| compound | case | theory | remark | shortest distance from the molecule's Sn to the surface's O [Å] | shortest distance from the molecule's Cl to the surface's Hf [Å] | shortest distance from the molecule's Cl to the surface's H [Å] | adsorption-induced elongation of the molecule's longest-stretched Sn-Cl bond [%] | net Bader charge on the adsorbed molecule [e] |
|---|---|---|---|---|---|---|---|---|
| a-HfO2 with a surface OH coverage of 6.7 per nm² | SnCl4 adsorbed, 1.19 nm² cell | r²SCAN+rVV10 | one patch of a glass that a learned potential made | 2.11 | 2.77 | 2.21 | 8 | -0.17 |